We ran GGA-PBEsol on La2PI2 (P-3m1) and found that its bulk resistivity at room temperature is 41.6 μΩ cm.